Simulation summary

r2SCAN+rVV10 with HSE06 band edges predicts that La incorporated on the Ca sublattice in As1 Ca6 P1 Sb2 (P2$_1$/c, #14) (4e (0.14, 0.19, 0.44)) has a number of unpaired electrons per defect of charge +1 of 0.00 and a number of unpaired electrons per defect of charge 0 of 1.
HSE06 hybrid DFT gives C incorporated on the O sublattice in Cd2 O17 P6 (P2$_1$/c, #14) (2a site at (0, 0, 0)) (remark: By its imaginary polar vibration the perfect crystal would distort at 0 K, and these numbers are for the undistorted form) a double donor level (2+/+) above E$_v$ of 1.35 eV, a double donor level (2+/+) below E$_c$ of 5.09 eV, a donor level (+/0) above E$_v$ of 2.08 eV, a donor level (+/0) below E$_c$ of 4.36 eV, an acceptor level (0/-) above E$_v$ of 3.55 eV and an acceptor level (0/-) below E$_c$ of 2.90 eV.
r2SCAN with HSE06 band edges predicts that vanadium incorporated on the Sn sublattice in Cu$_2$MgSnS$_4$ (copper magnesium tin sulfide) (I-42m, #121) has a ZPL energy for electron capture by the +1 charge state of 0.98 eV, a relaxation energy for electron capture in charge state +1 of 0.16 eV, an avg. phonon energy (e⁻ capture at q = +1) of 41 meV, a Huang–Rhys factor S (lower bound, electron capture, q = +1) of 3.9, a classical nonradiative multiphonon (NMP) barrier for electron capture in charge state +1 of 1.09 eV and an emission peak energy for radiative electron capture in charge state +1 of 0.83 eV.
r2SCAN meta-GGA predicts that the (010) surface of Dy1 P5 (P2$_1$/m, #11) (top layer half a layer of DyP, then P, from the bulk band edges) (remark: 4f levels left out) has an ionization energy of 4.80 eV.
HSE06 hybrid DFT gives Be on Al's site next to Zr on Al's site in wurtzite AlN (P63mc) a donor level (+/0) above E$_v$ of 0.45 eV, a donor level (+/0) below E$_c$ of 5.15 eV, an acceptor level (0/-) above E$_v$ of 5.02 eV and an acceptor level (0/-) below E$_c$ of 0.58 eV.
r2SCAN with HSE06 band edges predicts that S incorporated on the N sublattice in alpha-trisilicon tetranitride (P31c, #159) (6c position, (x, y, z) = (0.0, 0.69, 0.04), growth chemical potentials minimizing the defect's E$_{form}$) has a defect formation energy at mid-gap of 3.11 eV.
r2SCAN with HSE06 band edges predicts that a Ta monovacancy in titanite-type CaAlTaO$_5$ has an emission linewidth at room temperature for electron capture by the -4 charge state of 0.68 eV.
r2SCAN meta-GGA predicts that Mg on Ga's site next to a vacancy of Ga in zinc-blende GaP (F-43m) (remark: Mg_Ga–v_Ga can rearrange into a lower defect; v_Ga can rearrange into a lower defect) has an association energy (energy cost of separating the pair) for (Mg$_\text{Ga}$–V$_\text{Ga}$)′′ formed from Mg$_\text{Ga}$′ + V$_\text{Ga}$′ of 0.03 eV, an association energy (energy cost of separating the pair) for (Mg$_\text{Ga}$–V$_\text{Ga}$)′′′ formed from Mg$_\text{Ga}$′ + V$_\text{Ga}$′′ of -0.35 eV and an association energy (energy cost of separating the pair) for (Mg$_\text{Ga}$–V$_\text{Ga}$)′′′′ formed from Mg$_\text{Ga}$′ + V$_\text{Ga}$′′′ of -0.92 eV.
r2SCAN meta-GGA gives the (001) surface of Hf1 Rh4 Y3 (P4/mmm, #123) (top layer Y, then Rh and, on the other side, top layer Rh, then Hf) a mean surface energy γ of 1.79 J m⁻² and a mean direction-averaged surface stress (tensile positive) of 0.2 N/m.
r2SCAN with HSE06 band edges predicts that an Y-on-Sr antisite in O10 Si3 Sr1 Y2 (P-1, #2) has a number of unpaired electrons per defect of charge +1 of 0.00, a number of unpaired electrons per defect of charge 0 of 1, a number of unpaired electrons per defect of charge -1 of 0.00, a number of unpaired electrons per defect of charge -2 of 1 and a number of unpaired electrons per defect of charge -3 of 0.00.
r2SCAN with HSE06 band edges predicts that Ti incorporated on the Nb sublattice in Nb3 O24 Sc11 (P1, #1) (1a site at (0.75, 0.75, 0.75)) has a number of unpaired electrons per defect of charge +1 of 0.00, a number of unpaired electrons per defect of charge 0 of 1 and a number of unpaired electrons per defect of charge -1 of 0.00.
r2SCAN meta-GGA gives a dilute Ir dopant in Co7 W1 (P-6m2, #187) (remark: it replaces W) an E$_{sol}$ at the solubility limit of -0.45 eV, a volume change ΔV of 2.9 Å³ per solute atom and a magnetic moment m of the solute of 0.7 μ_B.
r2SCAN+rVV10 with HSE06 band edges predicts that an In monovacancy in In2 S2 Se2 Zn1 (P1, #1) (1a site at (0.5, 0.49, 0.0)) has a triple donor level (3+/2+) above E$_v$ of 0.04 eV, a triple donor level (3+/2+) below E$_c$ of 2.15 eV, a double donor level (2+/+) above E$_v$ of 0.26 eV, a double donor level (2+/+) below E$_c$ of 1.93 eV, a transition level (+/-) above E$_v$ of 0.95 eV and a transition level (+/-) below E$_c$ of 1.23 eV.
HSE06 hybrid DFT gives the (110) surface of Cd1 Hg2 S4 Zn1 (I-42m, #121) (top layer S, then 2 Hg, from the bulk band edges) an ionization energy of 6.53 eV.
r2SCAN+rVV10 with HSE06 band edges predicts that N incorporated on the S sublattice in As4 Cd1 In4 S1 (R3m, #160) (Δμ at the growth limit of lowest defect ΔH$_f$) has a formation energy in the 0 charge state with the Fermi level at the valence band maximum of 2.47 eV and a formation energy in the -1 charge state with the Fermi level at the valence band maximum of 2.51 eV.
HSE06 hybrid DFT gives Sc on Si's site next to a vacancy of Si in 4H-SiC (P63mc) (remark: Sc_Si–v_Si(0) can rearrange into a lower defect; the host may rearrange around Sc_Si–v_Si(0); Sc_Si–v_Si can rearrange into a lower defect; another spin is within 0.1 eV) a total magnetic moment in charge state 0 of 1 μ_B.